Calculated properties

Crystal  System  Functional  Reacting C-H distance at the transition state [Å]  Reacting H-Ru distance at the transition state [Å]  Reacting C-Ru distance at the transition state [Å]
clean Ru(0001)  reaction Ru(tmm)(CO)3 → C7H5O3Ru* + H* (by C-H scission; Ru(tmm)(CO)3 = tricarbonyl(trimethylenemethane)ruthenium) at a full inhibitor layer of 1-hexene (bound by BuCHCH2 → C6H11* + ½ H2; 4.4 per nm²), less one molecule per cell,, supercell area of 1.57 nm²  r2SCAN+rVV10  1.58  1.64  2.30